DFT results

HSE run on GaAu2 (Cmc2_1, orthorhombic), r2SCAN structure, axes a < c < b finished: resistivity–mean free path product for transport along a, constant-λ approximation = 22.8 ×10⁻¹⁶ Ω m², resistivity–mean free path product for transport along b, constant-λ approximation = 25.5 ×10⁻¹⁶ Ω m², ρλ along the c axis at constant λ = 29.3 ×10⁻¹⁶ Ω m², ρ0λ from the directionally averaged conductivity in the constant-mean-free-path approximation = 25.6 ×10⁻¹⁶ Ω m²